orthorhombic barium disilicide by r²SCAN => Debye mean of the sound speeds 2.64 km/s, highest sound speed in any direction 4.27 km/s, lowest sound speed in any direction 2.07 km/s, acoustic impedance of a polycrystal 14.9 MRayl, least lattice thermal conductivity at 300 K by Cahill's model 0.49 W/(m K)
stannite CuZn₂GaSe₄ by r²SCAN => Debye mean of the sound speeds 2.65 km/s, highest sound speed in any direction 4.79 km/s, lowest sound speed in any direction 1.89 km/s, acoustic impedance of a polycrystal 24.3 MRayl, least lattice thermal conductivity at 300 K by Cahill's model 0.61 W/(m K)
Ga5As3Te3 (Pmm2) by r²SCAN+rVV10 => Debye mean of the sound speeds 2.68 km/s, highest sound speed in any direction 4.54 km/s, lowest sound speed in any direction 1.85 km/s, acoustic impedance of a polycrystal 23.1 MRayl, least lattice thermal conductivity at 300 K by Cahill's model 0.54 W/(m K)
LuYO₂(O₂) (Cm) by r²SCAN => Debye mean of the sound speeds 3.40 km/s, highest sound speed in any direction 6.77 km/s, lowest sound speed in any direction 2.15 km/s, acoustic impedance of a polycrystal 43.2 MRayl, least lattice thermal conductivity at 300 K by Cahill's model 1.07 W/(m K)
langasite-type Sr₃Al₃NbSi₂O₁₄ by r²SCAN => Debye mean of the sound speeds 4.14 km/s, highest sound speed in any direction 7.15 km/s, lowest sound speed in any direction 3.45 km/s, acoustic impedance of a polycrystal 27.1 MRayl, least lattice thermal conductivity at 300 K by Cahill's model 1.19 W/(m K)
SmScO3 (Pnma) by r²SCAN => Debye mean of the sound speeds 4.17 km/s, highest sound speed in any direction 7.08 km/s, lowest sound speed in any direction 3.56 km/s, acoustic impedance of a polycrystal 43.5 MRayl, least lattice thermal conductivity at 300 K by Cahill's model 1.20 W/(m K)
CaBeO₂ (P3₁21) by r²SCAN => Debye mean of the sound speeds 5.75 km/s, highest sound speed in any direction 9.24 km/s, lowest sound speed in any direction 4.84 km/s, acoustic impedance of a polycrystal 28.8 MRayl, least lattice thermal conductivity at 300 K by Cahill's model 1.56 W/(m K)